{"formula": "KInAs", "sg": "No. 12", "case": "fixed RbInAs cell", "xc": "r²SCAN", "B_0 [GPa]": 18}
{"formula": "PdCo4", "sg": "C2/m", "xc": "SevenNet-l3i5 (machine-learned potential)", "B_0 [GPa]": 166}
{"formula": "Cd₄SeTe₃", "sg": "No. 156", "xc": "r²SCAN", "B_0 [GPa]": 42}
{"formula": "Sr₂LuInTe₄", "sg": "No. 10", "case": "fixed Sr₂LaInTe₄ cell", "xc": "GGA-PBEsol", "B_0 [GPa]": 29}
{"formula": "NiAlPb", "sg": "No. 216", "xc": "MACE-MPA-0 (machine-learned potential)", "B_0 [GPa]": 72}
{"formula": "Rb₃NaAu₂Sb₂", "sg": "No. 6", "case": "fixed K₃NaAu₂Sb₂ cell", "xc": "SevenNet-0 (machine-learned potential)", "B_0 [GPa]": 23}
{"formula": "LaPd₄Al", "sg": "No. 65", "xc": "r²SCAN", "B_0 [GPa]": 132}
{"formula": "CuNiPt₂", "sg": "No. 2", "xc": "PET-OMat-S (machine-learned potential)", "B_0 [GPa]": 199}
{"formula": "Mg2VPN4", "sg": "Fmm2", "xc": "MACE-MPA-0 (machine-learned potential)", "B_0 [GPa]": 145}
{"formula": "CdFe₂O₄", "sg": "No. 74", "case": "fixed MgFe₂O₄ cell", "xc": "GGA-PBEsol", "B_0 [GPa]": 232}
{"formula": "CuAu₅In₂", "sg": "No. 25", "xc": "MACE-MPA-0 (machine-learned potential)", "B_0 [GPa]": 104}
{"formula": "V₂Al", "sg": "No. 63", "xc": "PET-OMat-S (machine-learned potential)", "B_0 [GPa]": 149}